DFT results

According to r²SCAN, Be4CdTe5 (Pmn2_1) has a calculated direct gap E_g^dir of 0.66 eV.
According to r²SCAN, the (0001) surface of ThBi26Te11Se8S3 (R3) has a r2SCAN molecular adsorption energy of H2O of -0.65 eV.
According to r²SCAN, ZrHf2GeO8 (I-42m) has a density of 8.26 g cm⁻³, a ΔE vs. competing phases of 11 meV atom⁻¹ and a cohesive energy (E_coh) of 7.04 eV per atom.
At the r2SCAN+rVV10 level, Bi4TlRb3Se8 (R-3m) shows a magnetic moment per atom of 0.00 μB per atom.
According to r²SCAN, ZrMgSr3O6 (R-3c) has a bulk elastic modulus of 100 GPa.
At the PBE0 level, Li2Ca11Mg21Ge2O36 (P3m1) shows a volume per atom of 10.8 Å³/atom.
According to r²SCAN, Hf4Mg3SrO12 (R3) has a density of 7.34 g cm⁻³, a ΔE vs. competing phases of 81 meV atom⁻¹ and a cohesive energy (E_coh) of 6.76 eV per atom.
At the r2SCAN+rVV10 level, the (001) surface of GaCsSe2 (C2/m) (remark: perhaps lowered by a distortion) shows a surface formation energy of 0.16 J m⁻².
At the HSE level, InScCu2O4 (P2/m) shows a calculated band gap E_g of 2.73 eV.
At the r²SCAN level, H_i in Al9Sc7O24 (Cm) shows a relaxation volume of one H interstitial of 6.3 Å3 and a H-induced change in net cell magnetic moment (one atom added) of 0.99 Bohr magnetons.
According to r2SCAN+rVV10, CsScHf3Se8 (P-3m1) has a magnetic moment per atom of 0.00 μB per atom.
According to r²SCAN, the (100) surface of Ca2Hf3O8 (C2/m) has a surface formation energy of 0.83 J m⁻².
According to r²SCAN, TcAlGa6Si8O28 (P1) (remark: the magnetic order is undecided) has a highest magnetic moment on any atom of 2.17 Bohr magnetons, a volume magnetization μ_0M of 0.10 T and an energy of the lowest non-ferromagnetic order relative to the ferromagnetic state of 0.0 meV per magnetic atom.
According to r2SCAN+rVV10, Hf3Sc4S12 (C2/m) has a magnetic moment per atom of 0.00 μB per atom.
According to r²SCAN, Pd6Ge5Sb (P2_1/m) has a volume per atom of 16.9 Å³/atom.
At the r2SCAN+rVV10 level, Sn2GeS3 (Pnma) shows a magnetic moment per atom of 0.00 μB per atom.
According to r²SCAN, Nb2KRbO6 (P4/mmm) has a volume per atom of 16.7 Å³/atom.
According to r2SCAN+D4, the (0001) surface of SbTe2 (R-3m) has a workfunction of 5.14 eV.
At the r²SCAN level, InCo8Mg3B8 (P-1) shows a bulk elastic modulus of 134 GPa.
At the r²SCAN level, AuPd24Er4Na3O32 (Im-3) (remark: 4f moments left out) shows a magnetic moment per atom of 0.00 μB per atom.
According to r2SCAN+rVV10, LaSCl (P21/c) has a formation enthalpy of -2.68 eV per atom.
According to r2SCAN+U, Mo2TaO6 (P4_2nm) has a magnetic moment per atom of 0.00 μB per atom.
According to r²SCAN, the (001) surface of wurtzite-derived MnGeN2 (remark: may be polar) has a surface formation energy of 1.72 J m⁻².
According to the study of adsorption in HSE06+D4 (starting from r2SCAN's structures), the (100) surface of ZnCu3LiSi2S7 (P1) has an adsorption energy of hydrogen from HSE06 with the D4 dispersion correction of 1.25 eV.